Computed values

| compound | symmetry | case | theory | remark | result |
|---|---|---|---|---|---|
| YAgSnTe3 | P21/m | neutral Y-on-Ag antisite, 24-atom cell, from the pure elements | DFT-PBEsol | - | defect formation energy -1.0 eV |
| GaPt₂Y | - | thin film exposing the (101̄0) face, thickness t ≈ 11 Å (ordered-cell indices) | hybrid DFT (HSE06) | - | DOS within ~0.2 eV of EF 0.364 states/eV per atom |
| rhombohedral AlCr₃Nb₂ | No. 166 | neutral aluminum on the chromium site, 24-atom cell, chemical potentials of the pure elements | DFT-PBEsol | - | defect formation energy 0.0 eV |
| rhombohedral BiSnAg | No. 166 | (112̄0) face, 9.0 Å thin film | r2SCAN+SOC | - | DOS within ~0.2 eV of EF 0.444 states/eV per atom |
| hexagonal Ni₃Co₄ | No. 176 | neutral vacancy on the nickel sublattice, 28-site supercell | DFT (r2SCAN) | doubtful | total spin moment ms of the cell 37.32 μB |
| trigonal Al₄CuNi | No. 164 | (101̄0) face, 4.9 Å thin film | MS0 | - | DOS within ~0.2 eV of EF 0.450 states/eV per atom |
| monoclinic AgLa₂Si₂ | No. 12 | - | hybrid DFT (HSE06) | - | calculated VBM–CBM gap 0.0 eV |
| orthorhombic HfZn₂O₄ | No. 74 | neutral vacancy on the hafnium sublattice, 28-atom cell, chemical potentials of the pure elements | hybrid DFT (HSE06) | doubtful: it includes the strain energy of another functional's geometry | defect formation energy 16.7 eV |
| orthorhombic ZnBe₃S₂Se₂ | No. 35 | - | PBEsol+D3(BJ) | - | calculated largest spacing between adjacent energy levels near the Fermi level 2.372 eV; calculated gap between the highest occupied and lowest unoccupied levels 2.372 eV |
| orthorhombic PtRuZr₂Ge₂ | No. 26 | - | SCAN | - | DOS within ~0.4 eV of EF 0.546 states/eV per atom |
| Ta2MoAl8Ni | P3m1 | - | DFT-PBEsol | - | formation energy -0.2 eV atom⁻¹ |
| Sr2MnTe2F2 | P-4m2 | neutral Sr-on-Mn antisite, 28-atom cell | hybrid DFT (HSE06) | - | calculated largest spacing between adjacent energy levels near the Fermi level 2.614 eV; calculated gap between the highest occupied and lowest unoccupied levels 2.614 eV; total spin moment ms of the cell 5 μB; max. atomic spin moment ms 4.551 μB |
| rhombohedral ZrNaS₂ | No. 166 | - | DFT-PBEsol | - | V/N 19 Å³/atom |
| Y3GeTe2 | Immm | (100) surface, 6.3 Å film | hybrid DFT (HSE06) | doubtful: it includes the strain energy of another functional's geometry | surface energy γ 1.1 J/m2 |
| tetragonal Al₅Ni₂Pt₂Ru | No. 99 | - | WC | - | DOS within ~0.4 eV of EF 0.390 states/eV per atom |
| Y4GaScN6 | C2/m | - | DFT (r2SCAN) | - | effective mass of electrons 0.30 m_e |
| monoclinic Pb₂SrCs₂Se₄ | No. 12 | neutral cesium self-interstitial, 27-atom cell, chemical potentials of the pure elements | r2SCAN+SOC | doubtful: it includes the strain energy of another functional's geometry | defect formation energy 0.5 eV |
| GaAl4P4As | Cm | (010) surface, 5.8 Å film | DFT-PBEsol | - | surface energy γ 1.0 J/m2 |
| Au12Ag3Cu | P4/mmm | neutral Ag interstitial, 32-atom cell, from the pure elements | PET-OMAD-S (machine-learned potential) | - | defect formation energy 3.6 eV |
| orthorhombic IrTa | No. 51 | cobalt substitutional on iridium (site 2 of 2), 1/12 substitution | DFT-PBEsol | - | DOS within ~0.4 eV of EF 0.788 states/eV per atom |
| TaS₂ | - | nitrogen substitutional on sulfur in a sheet, with 4.17% nitrogen | DFT-PBEsol | - | DOS within ~0.4 eV of EF 0.372 states/eV per atom |
| orthorhombic AlGa₂Mn₃ | No. 65 | - | PET-OMat-S (machine-learned potential) | - | V/N 13 Å³/atom |
| Pd3Cu | - | (0001) film, about 9 Å thick, with Au for the outermost Cu | SOGGA | - | vacuum work function 5.3 eV |
| 1T-VS₂ | No. 164 | - | optB88-vdW | - | DOS within ~0.4 eV of EF 0.648 states/eV per atom; spin polarization near EF 12.07 %; max. atomic spin moment ms 0.588 μB |
| tetragonal Cu₂BaO₄ | No. 88 | chlorine substitutional on oxygen, 1/16 substitution | LAK | doubtful: it includes the strain energy of another functional's geometry | ΔE_sub 0.9 eV |
| orthorhombic SnAu₃Mg₂Sr₃ | No. 38 | (0 1 0) face, 13.5 Å thin film | HSE12s | - | calculated VBM–CBM gap 0.0 eV |
| tetragonal Ir₆FeMo | No. 123 | tungsten substitutional on molybdenum, 1/4 substitution | MS1 | not the ground state; doubtful: it includes the strain energy of another functional's geometry | ΔE_sub -0.1 eV |
| cubic Al₂Nb₃C | No. 213 | chromium substitutional on niobium, with 8.33% chromium | DFT-PBEsol | - | total spin moment ms of the cell 0.952 μB; max. atomic spin moment ms 0.920 μB |
| trigonal Zn₅HgSe₃Te₃ | No. 156 | sulfur substitutional on selenium (site 2 of 3), 1/12 substitution | DFT (r2SCAN) | - | lattice parameter a 4.211 Å; lattice parameter c 20.76 Å; ⟨d⟩ from the doped site to its 4 NNs 2.432 Å; lattice volume change on a per-atom basis -0.537 % |
| chalcopyrite AlAgTe₂ | - | ruthenium substitutional on silver, 1/8 substitution | MACE-MPA-0+D3(BJ) (machine-learned potential) | - | ΔE_sub 1.9 eV |
| tetragonal Mo₂Cr₄VTa | No. 115 | - | vdW-DF-cx | - | DOS within ~0.4 eV of EF 0.629 states/eV per atom |
| BaSn2O3 | Pca21 | N substituting for O (site 2 of 3), 1 in 12 | DFT-PBEsol | doubtful | total spin moment ms of the cell 0.497 μB; max. atomic spin moment ms 0.078 μB |